Calculated properties

Within HSE12s+SOC, lanthanum ruthenium gallium silicide (La₂Ru₂GaSi) (P4mm) is found to have a density of states within about 0.2 eV of the Fermi level of 0.728 states/eV per atom.
intermetallic Mn₂NiGa₃ (P4/mmm) was studied in LAK, where its density of states within about 0.2 eV of the Fermi level equals 0.440 states/eV per atom, its spin polarisation near the Fermi level equals 11.14 % and its largest spin moment on one atom equals 3.016 μB.